crystal & space group & case & theory & remark & result \\
\hline
tetragonal SrTiO3 & I4/mcm & Ru on Ti's site, net spin 2 μB at charge 0 and 1 μB at charge -1 & DD-r²SCAN + one-dimensional multiphonon theory with HSE06 coupling & the carrier changes its orbital on the way; depends on the cell's size; may include a distortion of the host itself; from an extrapolated curve; other routes probably dominate; such values missed their lab check badly, and real capture can be far faster & direct nonradiative multiphonon hole capture cross section at T = 300 K, initial charge state -1 3e-22 cm² \\
zinc-blende GaAs & F-43m & Rh on Ga's site, net spin 2 μB at charge 0 and 3 μB at charge -1 & DD-r²SCAN + one-dimensional multiphonon theory with HSE06 coupling & the spin is unsure; the carrier changes its orbital on the way; other routes probably dominate; such values missed their lab check badly, and real capture can be far faster & direct MPE electron capture cross section at 300 K (initial charge 0) 3.5e-22 cm² \\
diamond cubic Si & Fd-3m & Sb on Si's site next to Te on Si's site, net spin 0 μB at charge +3 and 1 μB at charge +2 & HSE06 + one-dimensional multiphonon theory & the pair isn't bound at some charges; depends on where the coupling is taken; such values missed their lab check badly, and real capture can be far faster & direct nonradiative multiphonon hole capture cross section at T = 300 K, initial charge state +2 2e-20 cm²; direct nonradiative multiphonon hole capture cross section at T = 150 K, initial charge state +2 2e-21 cm²; direct nonradiative multiphonon hole capture cross section at T = 450 K, initial charge state +2 4.8e-20 cm²; nonradiative hole capture coefficient at 300 K, direct multiphonon emission, for a centre initially in charge state +2 3.1e-13 cm³/s; activation energy of the hole capture cross section near 300 K for charge state +2 0.07 eV \\
InGaZnO4 & P2/m & interstitial O next to interstitial O, with its cations ordered, net spin 1 μB at charge -1 and 0 μB at charge -2 & DD-r²SCAN + one-dimensional multiphonon theory with HSE06 coupling & one charge is never the lowest (negative U); the pair isn't bound at some charges; other routes probably dominate; such values missed their lab check badly, and real capture can be far faster & direct MPE electron capture cross section at 300 K (initial charge -1) 1.1e-18 cm² \\
cubic diamond (C) & - & pair made of a C vacancy and substitutional N, total spin moment of 2 μB in the -1 charge state and 1 μB in the -2 charge state & r²SCAN + one-dimensional multiphonon theory with HSE06 coupling & other routes probably dominate; such values missed their lab check badly, and real capture can be far faster & direct MPE electron capture cross section at 300 K (initial charge -1) 1.5e-19 cm² \\
sapphire (Al$_{2}$O$_{3}$) & - & W at an interstitial site, total spin moment of 1 μB in the +1 charge state and 0 μB in the 0 charge state & r²SCAN + one-dimensional multiphonon theory with HSE06 coupling & the carrier changes its orbital on the way; other routes probably dominate; depends on where the coupling is taken; such values missed their lab check badly, and real capture can be far faster & direct MPE electron capture cross section at 300 K (initial charge +1) 2.3e-16 cm² \\
HfO2 & Pca21 & Sr on Hf's site, net spin 2 μB at charge +2 and 1 μB at charge +1, in a metastable form at charge +1 & r²SCAN + one-dimensional multiphonon theory with HSE06 coupling & the same atoms are lower as another defect; one charge would lose its carrier to a band; from an extrapolated curve; such values missed their lab check badly, and real capture can be far faster & direct nonradiative multiphonon hole capture cross section at T = 300 K, initial charge state +1 9.3e-21 cm² \\
BN & F$\bar{4}$3m & Cr atom occupying a B lattice site, total spin moment of 2 μB in the +1 charge state and 3 μB in the 0 charge state & HSE06 + one-dimensional multiphonon theory & the carrier changes its orbital on the way; from an extrapolated curve; other routes probably dominate; such values missed their lab check badly, and real capture can be far faster & direct MPE electron capture cross section at 300 K (initial charge +1) 4.3e-23 cm²; direct MPE electron capture cross section at 150 K (initial charge +1) 4e-23 cm²; direct MPE electron capture cross section at 450 K (initial charge +1) 1e-22 cm²; electron trapping coefficient at 300 K via direct multiphonon emission, trap charge state +1 prior to capture 7.8e-16 cm³/s; thermal activation energy of σ$_{n}$ near 300 K, electron capture at q = +1 0.03 eV \\
baddeleyite (ZrO$_{2}$) & - & La atom occupying a Zr lattice site, total spin moment of 1 μB in the 0 charge state and 0 μB in the -1 charge state & HSE06 + one-dimensional multiphonon theory & the same atoms are lower as another defect; the host also self-traps holes; from an extrapolated curve; near or past the s-wave limit, so it only shows fast capture; such values missed their lab check badly, and real capture can be far faster & direct nonradiative multiphonon hole capture cross section at T = 300 K, initial charge state -1 4e-14 cm²; direct nonradiative multiphonon hole capture cross section at T = 150 K, initial charge state -1 7.1e-14 cm²; direct nonradiative multiphonon hole capture cross section at T = 450 K, initial charge state -1 2.9e-14 cm²; nonradiative hole capture coefficient at 300 K, direct multiphonon emission, for a centre initially in charge state -1 2.6e-07 cm³/s; activation energy of the hole capture cross section near 300 K for charge state -1 -0.02 eV \\
zinc oxide ZnO & - & Te atom occupying an O lattice site, total spin moment of 1 μB in the +1 charge state and 0 μB in the 0 charge state & DD-r²SCAN + one-dimensional multiphonon theory with HSE06 coupling & other routes probably dominate; such values missed their lab check badly, and real capture can be far faster & direct MPE electron capture cross section at 300 K (initial charge +1) 9.4e-24 cm² \\
cadmium telluride CdTe & - & Au atom occupying a Cd lattice site, total spin moment of 1 μB in the 0 charge state and 0 μB in the -1 charge state & DD-r²SCAN + one-dimensional multiphonon theory with HSE06 coupling & from an extrapolated curve; such values missed their lab check badly, and real capture can be far faster & direct nonradiative multiphonon hole capture cross section at T = 300 K, initial charge state -1 1.4e-16 cm² \\
Si$_{2}$N$_{2}$O & Cmc2$_{1}$ & P atom occupying a Si lattice site, total magnetic moment 1 μB for q = -2 and 0 μB for q = -3, metastable configuration at q = -2 & DD-r²SCAN + one-dimensional multiphonon theory with HSE06 coupling & it has rearranged away from the named sites; one charge is never the lowest (negative U); other routes probably dominate; the repulsion is overstated; such values missed their lab check badly, and real capture can be far faster & direct MPE electron capture cross section at 300 K (initial charge -2) 3.1e-23 cm² \\
hafnium zirconium oxide HfZrO$_{4}$ & Pc & Rh atom occupying a Hf lattice site, total spin moment of 1 μB in the 0 charge state and 0 μB in the -1 charge state & r²SCAN + one-dimensional multiphonon theory with HSE06 coupling & the host also self-traps holes; from an extrapolated curve; other routes probably dominate; depends on where the coupling is taken; such values missed their lab check badly, and real capture can be far faster & direct nonradiative multiphonon hole capture cross section at T = 300 K, initial charge state -1 9.2e-16 cm² \\
β-Ga$_{2}$O$_{3}$ & C2/m & pair made of an O-site vacancy and a Hf atom occupying a Ga lattice site, on the 6-fold O-coordinated Ga site (mean Ga–O 2.00 Å) and the 4-fold Ga-coordinated O site (mean O–Ga 2.01 Å), magnetic moment 1 μB in the +2 charge state and 0 μB in the +1 state, metastable configuration for charges +2 and +1 & HSE06 + one-dimensional multiphonon theory & one charge is never the lowest (negative U); the pair isn't bound at some charges; near or past the s-wave limit, so it only shows fast capture; such values missed their lab check badly, and real capture can be far faster & direct MPE electron capture cross section at 300 K (initial charge +2) 1.3e-13 cm²; direct MPE electron capture cross section at 150 K (initial charge +2) 1e-13 cm²; direct MPE electron capture cross section at 450 K (initial charge +2) 1.8e-13 cm²; electron trapping coefficient at 300 K via direct multiphonon emission, trap charge state +2 prior to capture 3e-06 cm³/s; thermal activation energy of σ$_{n}$ near 300 K, electron capture at q = +2 0.02 eV \\
4H-SiC & P6$_{3}$mc & pair made of a Cl atom occupying a C lattice site and an As atom occupying a Si lattice site, at the hexagonal Si site and the quasi-cubic C site, total magnetic moment 0 μB (charge +2) and 1 μB (charge +1), metastable state of charge +1 & r²SCAN + one-dimensional multiphonon theory with HSE06 coupling & other routes probably dominate; such values missed their lab check badly, and real capture can be far faster & direct nonradiative multiphonon hole capture cross section at T = 300 K, initial charge state +1 1.8e-24 cm² \\
cubic Y$_{2}$O$_{3}$ & - & Hf atom occupying an Y lattice site, Y site with 6 O ligands, mean bond length 2.28 Å, net spin moment 0 μB when the charge is +1 and 1 μB when it is 0, metastable geometry at charge +1 & HSE06 + one-dimensional multiphonon theory & from an extrapolated curve; such values missed their lab check badly, and real capture can be far faster & direct MPE electron capture cross section at 300 K (initial charge +1) 1.5e-14 cm²; direct MPE electron capture cross section at 150 K (initial charge +1) 4.3e-15 cm²; direct MPE electron capture cross section at 450 K (initial charge +1) 2.7e-14 cm²; electron trapping coefficient at 300 K via direct multiphonon emission, trap charge state +1 prior to capture 2.4e-07 cm³/s; thermal activation energy of σ$_{n}$ near 300 K, electron capture at q = +1 0.05 eV \\